Calculated properties

PBEsol predicts that the Zr2MnRh(110) surface [P4/mmm] (6.8 Å thick layer) has a total magnetic moment per atom of 0.33 μB per atom.
r2SCAN predicts that NbV7B8 [C2] has an average distance from V to its 7 nearest neighbors of 2.270 Å and an average distance from Nb to its 7 nearest neighbors of 2.316 Å.
r2SCAN predicts that a neutral iron antisite on the nickel site (Fe_Ni) (next to 4 Fe and 8 Ni) in CrFe2Ni5 [I4/mmm] (32 atoms per supercell) has a DOS near EF (about ±0.4 eV) of 0.890 states/eV per atom, a spin polarization near EF of -2.40 %, a net spin magnetisation per cell of 45.44 μ_B and a largest atomic spin magnetic moment of 2.888 μ_B.
HSE06 predicts that the (110) surface of Cs2SeCl6 [Fm-3m] (14.5 Å film) has a valence band maximum below the vacuum level of 7.21 eV.
r2SCAN gives the Fe3In(0001) surface [P6_3/mmc] (8.4 Å thick layer) a mean distance to the closest neighbouring atom of 2.555 Å, a separation of the film's two opposite outermost atomic planes of 7.198 Å and a shortest interatomic distance d_min of 2.481 Å.
r2SCAN predicts that iron substituting for cobalt (Fe_Co) (13-fold site) in ScTi2Co3 [P4/mmm] (sublattice concentration 1/12) (remark: doubtful) has a unit cell dimension a of 3.023 Å, a unit-cell edge length c of 9.214 Å, a mean dopant-site bond length (CN = 13) of 2.772 Å and a per-atom volume change ΔV/V0 of -0.104 %.
vdW-DF2 predicts that the CoNiZn2(110) surface [Fm-3m] (6.0 Å thick layer) has a total magnetic moment per atom of 0.20 μB per atom.
PET-OMat-S (machine-learned potential) gives Ag5Al6 [C2/m] an average volume per atom of 16.9 A^3/atom.